First-principles data

BN (space group #216), boron–nitrogen divacancy (V(B)–V(N)), charge +2, spin 1, about C3v symmetry, nucleus: B with 4 N at 1.56 to 1.57 Å, 2.9 Å from the atom with the most spin, mean of 3 alike by DD-PBE0 on HSE06 geometries => isotropic component of the boron-11 hyperfine interaction -1.00 MHz, b(¹¹B) (A∥ = a + 2b) 0.38 MHz, boron-11 quadrupole coupling constant (QCC) 0.09 MHz, ∫(ρ↑ − ρ↓) dV over the atom's Voronoi cell -0.002 electrons
quartz (SiO₂) (space group #154), B-on-Si substitution (B(Si)), charge 0, spin 1/2, about C1 symmetry, nucleus: B with 3 O at 1.37 Å, part of the defect, 2.39 Å from the atom with the most spin by DD-PBE0 on HSE06 geometries => isotropic component of the boron-11 hyperfine interaction 0.00 MHz, b(¹¹B) (A∥ = a + 2b) 1.46 MHz, boron-11 quadrupole coupling constant (QCC) 3.52 MHz, ∫(ρ↑ − ρ↓) dV over the atom's Voronoi cell -0.002 electrons
4H-SiC, B-on-C substitution adjacent to a N-on-C substitution (B(C)–N(C)), 4H polytype, charge +1, spin 1/2, on the hexagonal site of C and the quasi-cubic site of C, about C1 symmetry, nucleus: B with 4 Si at 1.92 to 2.00 Å, part of the defect and with the most spin by DD-PBE0 on HSE06 geometries => isotropic component of the boron-11 hyperfine interaction 8.14 MHz, b(¹¹B) (A∥ = a + 2b) 21.2 MHz, boron-11 quadrupole coupling constant (QCC) 1.81 MHz, ∫(ρ↑ − ρ↓) dV over the atom's Voronoi cell 0.298 electrons